DFT results

[BEEF-vdW] Ti3MoCo2SiGe2 [Pm] (remark: doubtful: the cell and its end members may not have kept one structure): mixing energy relative to Ti₃MoCo₂Si₃ and Ti₃MoCo₂Ge₃ in the Amm2 structure = 11.69 meV atom⁻¹